Simulation summary

Calculations on Bi$_3$Sb$_2$Br$_{15}$ in #36 with r²SCAN+rVV10 yield a shear elastic modulus of 10 GPa and a Young's modulus E of 24 GPa. With r²SCAN+rVV10, we obtain for BaLaYSnOS in #63 a shear elastic modulus of 34 GPa and a Young's modulus E of 87 GPa. Calculations on BeGaBr$_3$ in #14 with r2SCAN meta-GGA yield a shear elastic modulus of 6 GPa and a Young's modulus E of 15 GPa. Calculations on ordered InAs$_{0.125}$P$_{0.875}$ in #216 with r²SCAN+rVV10 yield a shear elastic modulus of 33 GPa and a Young's modulus E of 86 GPa. Calculations on NaAlSe$_2$ in #33 with r2SCAN meta-GGA yield a shear elastic modulus of 12 GPa and a Young's modulus E of 32 GPa. Calculations on Fe$_2$GaTe in #194 with DFT (PBEsol) yield a shear elastic modulus of 16 GPa and a Young's modulus E of 43 GPa. Calculations on Zr2Co3Al in P4332 with r2SCAN meta-GGA yield a shear elastic modulus of 46 GPa and a Young's modulus E of 125 GPa. Calculations on Ti$_3$Ga$_2$B$_4$ in #187 with r2SCAN meta-GGA yield a shear elastic modulus of 99 GPa and a Young's modulus E of 249 GPa. Calculations on ordered SrGe$_{0.5}$Si$_{0.5}$ in #38 with r²SCAN+rVV10 yield a shear elastic modulus of 33 GPa and a Young's modulus E of 81 GPa. Calculations on CsTi$_3$W$_6$Si$_{18}$N$_{36}$ in #187 with r2SCAN meta-GGA yield a shear elastic modulus of 42 GPa and a Young's modulus E of 107 GPa. Calculations on KNa$_2$Cu$_2$AgP$_2$ in #164 with r2SCAN meta-GGA yield a shear elastic modulus of 21 GPa and a Young's modulus E of 54 GPa. With r2SCAN meta-GGA, we obtain for neodymium tantalate in #15 a shear elastic modulus of 68 GPa and a Young's modulus E of 177 GPa.